When a P dopant on a Si site neighboring an interstitial F atom in 4H-CSi (charge-state-specific ground-state geometry) is calculated with r2SCAN (remark: the pair may not be bound; not checked against measurements), the lowest principal value of the elastic dipole (positive if it expands the crystal) (charge +2, Fermi level at the valence band top) is 5.5 eV, the middle principal value of the elastic dipole (positive if it expands the crystal) (charge +2, Fermi level at the valence band top) is 5.7 eV and the highest principal value of the elastic dipole (positive if it expands the crystal) (charge +2, Fermi level at the valence band top) is 22.4 eV.
We ran DD-r2SCAN on Pd on Zr's site in monoclinic ZrO2 [P21/c] (in its lowest form at each charge) (remark: the supercell may bias an open shell's anisotropy; not checked against measurements) and found that its lowest principal value of the elastic dipole (positive if it expands the crystal) (charge -1, Fermi level at the valence band top) is -2.6 eV, its middle principal value of the elastic dipole (positive if it expands the crystal) (charge -1, Fermi level at the valence band top) is 3.7 eV and its highest principal value of the elastic dipole (positive if it expands the crystal) (charge -1, Fermi level at the valence band top) is 7.2 eV.
We ran HSE06 on a Pt dopant on a Hf site in ordered Hf₀.₅Zr₀.₅O₂ [Pc, no. 7] (ordered alloy, ground-state structure in each charge state) (remark: the supercell may bias an open shell's anisotropy; not checked against measurements) and found that its lowest principal value of the elastic dipole (positive if it expands the crystal) (charge +1, Fermi level at the valence band top) is -4.0 eV, its middle principal value of the elastic dipole (positive if it expands the crystal) (charge +1, Fermi level at the valence band top) is 3.6 eV and its highest principal value of the elastic dipole (positive if it expands the crystal) (charge +1, Fermi level at the valence band top) is 10.6 eV.
When a substitutional N dopant neighboring an interstitial C atom in Si (charge-state-specific ground-state geometry) is calculated with r2SCAN, the lowest principal value of the elastic dipole (positive if it expands the crystal) (charge -1, Fermi level at the valence band top) is -23.7 eV, the middle principal value of the elastic dipole (positive if it expands the crystal) (charge -1, Fermi level at the valence band top) is -14.0 eV and the highest principal value of the elastic dipole (positive if it expands the crystal) (charge -1, Fermi level at the valence band top) is -3.4 eV.
We ran DD-r2SCAN on an Al dopant on a Ga site neighboring the O self-interstitial in monoclinic Ga₂O₃ (charge-state-specific ground-state geometry) (remark: the supercell may bias an open shell's anisotropy; not checked against measurements) and found that its lowest principal value of the elastic dipole (positive if it expands the crystal) (charge +1, Fermi level at the valence band top) is 4.7 eV, its middle principal value of the elastic dipole (positive if it expands the crystal) (charge +1, Fermi level at the valence band top) is 6.9 eV and its highest principal value of the elastic dipole (positive if it expands the crystal) (charge +1, Fermi level at the valence band top) is 11.6 eV.
When a F dopant on an O site neighboring a Si dopant on a Hf site in baddeleyite-type HfO₂ (charge-state-specific ground-state geometry) is calculated with DD-r2SCAN (remark: not checked against measurements), the lowest principal value of the elastic dipole (positive if it expands the crystal) (charge -1, Fermi level at the valence band top) is 5.6 eV, the middle principal value of the elastic dipole (positive if it expands the crystal) (charge -1, Fermi level at the valence band top) is 11.4 eV and the highest principal value of the elastic dipole (positive if it expands the crystal) (charge -1, Fermi level at the valence band top) is 16.1 eV.
We ran HSE06 on a Ge dopant on an In site in c-In₂O₃ (charge-state-specific ground-state geometry) (remark: not checked against measurements) and found that its lowest principal value of the elastic dipole (positive if it expands the crystal) (charge +1, Fermi level at the valence band top) is -12.6 eV, its middle principal value of the elastic dipole (positive if it expands the crystal) (charge +1, Fermi level at the valence band top) is -12.6 eV and its highest principal value of the elastic dipole (positive if it expands the crystal) (charge +1, Fermi level at the valence band top) is -8.1 eV.
When P on N's site next to a vacancy of Ga in wurtzite GaN [P63mc] (in its lowest form at each charge) is calculated with HSE06 (remark: not checked against measurements), the lowest principal value of the elastic dipole (positive if it expands the crystal) (charge -3, Fermi level at the valence band top) is 10.6 eV, the middle principal value of the elastic dipole (positive if it expands the crystal) (charge -3, Fermi level at the valence band top) is 13.8 eV and the highest principal value of the elastic dipole (positive if it expands the crystal) (charge -3, Fermi level at the valence band top) is 21.4 eV.
When an interstitial Ga atom in MgO (in the lowest-lying minimum on its diffusion path) is calculated with HSE06 (remark: a rival form or path lies close; not checked against measurements), the lowest principal value of the elastic dipole (positive if it expands the crystal) (charge +1, Fermi level at the valence band top) is 26.1 eV, the middle principal value of the elastic dipole (positive if it expands the crystal) (charge +1, Fermi level at the valence band top) is 26.1 eV and the highest principal value of the elastic dipole (positive if it expands the crystal) (charge +1, Fermi level at the valence band top) is 39.9 eV.
When a Hf dopant on an Al site neighboring the Al vacancy in AlN (in the lowest-lying minimum on its diffusion path) is calculated with r2SCAN (remark: a rival form or path lies close; not checked against measurements), the lowest principal value of the elastic dipole (positive if it expands the crystal) (charge -2, Fermi level at the valence band top) is -12.8 eV, the middle principal value of the elastic dipole (positive if it expands the crystal) (charge -2, Fermi level at the valence band top) is 26.9 eV and the highest principal value of the elastic dipole (positive if it expands the crystal) (charge -2, Fermi level at the valence band top) is 29.8 eV.
We ran HSE06 on a Ga dopant on an Al site in alpha-Al₂O₃ (charge-state-specific ground-state geometry) (remark: not checked against measurements) and found that its lowest principal value of the elastic dipole (positive if it expands the crystal) (charge 0) is 4.1 eV, its middle principal value of the elastic dipole (positive if it expands the crystal) (charge 0) is 5.0 eV and its highest principal value of the elastic dipole (positive if it expands the crystal) (charge 0) is 5.0 eV.
We ran DD-r2SCAN on a Sn dopant on a La site in A-La₂O₃ (charge-state-specific ground-state geometry) (remark: not checked against measurements) and found that its lowest principal value of the elastic dipole (positive if it expands the crystal) (charge -1, Fermi level at the valence band top) is 0.5 eV, its middle principal value of the elastic dipole (positive if it expands the crystal) (charge -1, Fermi level at the valence band top) is 2.2 eV and its highest principal value of the elastic dipole (positive if it expands the crystal) (charge -1, Fermi level at the valence band top) is 2.2 eV.
When a substitutional Y dopant in Ge (charge-state-specific ground-state geometry) is calculated with r2SCAN, the lowest principal value of the elastic dipole (positive if it expands the crystal) (charge +1, Fermi level at the valence band top) is -6.2 eV, the middle principal value of the elastic dipole (positive if it expands the crystal) (charge +1, Fermi level at the valence band top) is 13.0 eV and the highest principal value of the elastic dipole (positive if it expands the crystal) (charge +1, Fermi level at the valence band top) is 13.0 eV.
We ran PBEsol on an interstitial B atom in hafnon (HfO₄Si) (in the lowest-lying minimum on its diffusion path) (remark: not checked against measurements) and found that its lowest principal value of the elastic dipole (positive if it expands the crystal) (charge +3, Fermi level at the valence band top) is 3.5 eV, its middle principal value of the elastic dipole (positive if it expands the crystal) (charge +3, Fermi level at the valence band top) is 8.0 eV and its highest principal value of the elastic dipole (positive if it expands the crystal) (charge +3, Fermi level at the valence band top) is 12.4 eV.
We ran HSE06 on a Cu dopant on a Si site in α-quartz O₂Si (charge-state-specific ground-state geometry) (remark: the supercell may bias an open shell's anisotropy; not checked against measurements) and found that its lowest principal value of the elastic dipole (positive if it expands the crystal) (charge -1, Fermi level at the valence band top) is -0.9 eV, its middle principal value of the elastic dipole (positive if it expands the crystal) (charge -1, Fermi level at the valence band top) is 0.3 eV and its highest principal value of the elastic dipole (positive if it expands the crystal) (charge -1, Fermi level at the valence band top) is 4.8 eV.
We ran HSE06 on the B self-interstitial in BN [F4̄3m, no. 216] (charge-state-specific ground-state geometry) (remark: not checked against measurements) and found that its lowest principal value of the elastic dipole (positive if it expands the crystal) (charge 0) is 20.2 eV, its middle principal value of the elastic dipole (positive if it expands the crystal) (charge 0) is 29.0 eV and its highest principal value of the elastic dipole (positive if it expands the crystal) (charge 0) is 44.1 eV.
When a Zn-on-In antisite in GaInO₄Zn [P2/m, no. 10] (ordered cations, ground-state configuration in each charge state) is calculated with HSEsol (remark: the supercell may bias an open shell's anisotropy; not checked against measurements), the lowest principal value of the elastic dipole (positive if it expands the crystal) (charge +1, Fermi level at the valence band top) is -8.1 eV, the middle principal value of the elastic dipole (positive if it expands the crystal) (charge +1, Fermi level at the valence band top) is -4.1 eV and the highest principal value of the elastic dipole (positive if it expands the crystal) (charge +1, Fermi level at the valence band top) is 0.2 eV.